Calculations on the reaction O-H* + Ru(chd)(CO)3 → O-Ru(CO)3(chd·H)* (Ru(chd)(CO)3 = tricarbonyl(1,3-cyclohexadiene)ruthenium) at a full inhibitor layer of trimethoxy(propyl)silane (bound by Si(nPr)(OMe)3 + H* → SiC5H13O2* + CH4O; 2.8 per nm²) on amorphous SiO2 with 4.1 OH/nm² (at a gas pressure of 10 Pa, in a 1.45 nm² simulation cell) with transition-state theory on rev-vdW-DF2//r2SCAN+rVV10 (remark: not checked against measurements; from a constrained structure, not a true saddle; one patch of a glass that a learned potential made; the slab has a lower form; with estimated vibrations) yield a log10 of the rate constant of the reaction from the adsorbed state in s⁻¹ (250 °C) of -45.2.
With HSE, we obtain for Mg-site W (W_Mg) in rutile MgF2 [No. 136] a distance from the W atom to its nearest neighbour, F (charge +1) of 2.04 Å, a displacement of the W atom from the lattice site (charge +1) of 0.00 Å, a distance from the W atom to its nearest neighbour, F (charge 0) of 2.08 Å, a displacement of the W atom from the lattice site (charge 0) of 0.01 Å, a distance from the W atom to its nearest neighbour, F (charge -2) of 2.03 Å and a displacement of the W atom from the lattice site (charge -2) of 0.83 Å.
Calculations on WCl5 adsorbed on a full inhibitor layer of acetylacetone (enol) (bound by Hacac → C5H7O2* + ½ H2; 3.4 per nm²) on bare TiN(100) surface (at a gas pressure of 10 Pa, in a 1.78 nm² simulation cell) with transition-state theory on optB88-vdW//r2SCAN+rVV10 (remark: not checked against measurements; each molecule is taken to wait as the bound ion; the adsorbed precursor is ionized, so this holds only at about one per cell; with estimated vibrations) yield a log10 of the equilibrium fractional coverage by the intact molecule, ignoring reactions (400 °C) of -1.7.
Calculations on an Y interstitial (Y_i) in c-Si (charge 0, spin 3/2, about Td symmetry, nucleus: Si with 4 Si at 2.33 to 2.50 Å and 1 Y at 2.84 Å, 2.84 Å from the atom with the most spin, mean of 6 alike) with r2SCAN on HSE06 geometries (remark: the ground state is unsure; probably depends on the cell's size) yield a net spin on the atom (in its Voronoi cell) of 0.133 electrons.
Calculations on a hafnium–oxygen divacancy (V_Hf–V_O) in monoclinic HfO2 (charge -3, spin 1/2, on the O site with 3 Hf at a mean 2.08 Å, about C1 symmetry, nucleus: O with 2 Hf at 1.93 Å, 3.74 Å from the atom with the most spin) with HSE yield an isotropic ¹⁷O hyperfine coupling a of -5.56 MHz, an axial ¹⁷O hyperfine coupling b (A∥ = a + 2b) of -1.22 MHz, a quadrupole coupling eQVzz/h of ¹⁷O of 1.61 MHz, a field-gradient asymmetry η of 0.70, a net spin on the atom (in its Voronoi cell) of 0.025 electrons and a net s spin on the atom (in its PAW sphere) of 0.001 electrons.
Calculations on wurtzite AlN alloyed with B and Lu at 8.33% and 8.33% of the cation sites, respectively (fully relaxed, single Al40B4Lu4N48 SQS, single domain) with r2SCAN+rVV10 (remark: this method missed its lab check) yield a piezoelectric constant d33 of 6.6 pm/V, a piezoelectric constant d31 of -2.6 pm/V, a piezoelectric constant d15 of -2.6 pm/V and a piezoelectric constant d33,f of a clamped film (along c) of 4.68 pm/V.
Calculations on the reaction Hf(OtBu)4 → Hf(OtBu)3* + OtBu* (Hf(OtBu)4 = tetrakis(tert-butoxo)hafnium) at a full inhibitor layer of acetylacetone (enol) (bound by Hacac → C5H7O2* + ½ H2; 2.7 per nm²), less one molecule per cell, on clean Cu(111) (at a gas pressure of 10 Pa, in a 1.48 nm² simulation cell) with transition-state theory on r2SCAN+rVV10 (remark: not checked against measurements; a product has no bond to the surface, and might desorb; an unconfirmed saddle; includes a rearrangement of the surface; the inhibitors move aside, over an unknown barrier; with estimated vibrations) yield a log10 of the reverse rate constant in s⁻¹ (250 °C) of -4.0.
With r2SCAN+rVV10, we obtain for an O atom (bonded to C, and to 2 Mo of the surface; one of 2 alike) of intact adsorbed tricarbonyl(2,3-dimethylbutadiene)ruthenium on clean Mo(110) (adsorbate coverage of 0.89 per nm²) (remark: at best metastable, as a reacted form is lower) a bond length O-C of 1.34 Å, a shortest bond length O-Mo (to the surface) of 2.15 Å, a longest bond length O-Mo (to the surface) of 2.29 Å and a height above the adsorbate-free surface's top heavy atom of 1.8 Å.
Calculations on the gas-phase reaction e + SiS2 → SiS + S⁺ + 2e with B2GP-PLYP-D3(BJ)//ωB97X-D3(BJ) (remark: not checked against measurements) yield a thermochemical threshold energy at 0 K of 13.67 eV.
With r2SCAN+rVV10, we obtain for the reaction Zr* + TMEDA(g) → Zr(TMEDA)* (TMEDA = tetramethylethylenediamine) at a top Zr atom (originally bonded to already come out onto the surface, 6.4 Å from its site, and has 6 F) on fluorinated m-ZrO2(-111), F areal density 18.0 × 10¹⁴ cm⁻² (on a reconstructed surface, cell area 1.33 nm²) (remark: not checked against measurements; the surface has many rebuilt forms, and lower ones may exist; the surface is metastable, as it has a lower form) a reaction energy of the ligand's uptake of -2.77 eV.
Calculations on the gas-phase reaction BH2N(C(CH3)(NCH3))(CH3) → BHN(C(CH3)(NCH3))(CH3) + H with RPBE//PBE0-D3(BJ) (remark: not checked against measurements) yield a reaction enthalpy at 298 K of 334.6 kJ/mol.
Calculations on cyclo[C(CHC)CH(O)CHCCCH] adsorbed on Ru(10-11) with RPBE//rev-vdW-DF2 (remark: the same calculation in rev-vdW-DF2 missed its lab check) yield a formation energy (against CH4(g), H2O(g) and H2(g)) of 10.82 eV.